Calculated properties

When AuScS2 (space group R-3m) (wavelength: 700, thickness: 2000, diameter: 50, bias: 3, gap: HSE06, bands: semilocal) is calculated with a photodiode's simulation (drift-diffusion, with HSE06's gap and AMSET on r²SCAN's bands) (remark: for evenly absorbed light, since the calculation absorbs none), the PD bandwidth is 3.49 GHz and the saturation photocurrent density is 509.6 A/cm².

When InGdSe2 (space group R-3m) is calculated with HSE06, the computed Eg (direct) is 1.29 eV.

We ran r²SCAN+rVV10 on Dy2ZnS4 (space group Pnma) and found that its volume per atom is 23.6 Å^3/atom.

We ran r2SCAN on Zn2Fe (space group I4/mmm) and found that its ρ_calc is 7.91 g cm⁻³, its ΔE vs. competing phases is 12 meV/atom, its cohesive energy Ec is 2.54 eV atom⁻¹ and its Fermi-level density of states is 0.38 per eV per atom.